Calculated properties

tetragonal Sn<sub>3</sub>Ba<sub>4</sub>O<sub>10</sub> (I4/mmm) by DFT-HSE06 -> calculated band gap 3.1 eV
rhombohedral TaHf<sub>2</sub>NaN<sub>4</sub> (R-3m) by DFT-r2SCAN -> shear modulus 107 GPa, Young's modulus 266 GPa
monoclinic ordered Na<sub>1.5</sub>Li<sub>0.5</sub>SnO<sub>3</sub> (C2/m) by DFT-r2SCAN -> volume 11 Å³/atom
tetragonal HfTmLiSe<sub>4</sub> (P4<sub>1</sub>22) by G0W0@r2SCAN, before the exciton (remark: 4f levels left out) -> calculated band gap by G0W0, before the exciton 2.56 eV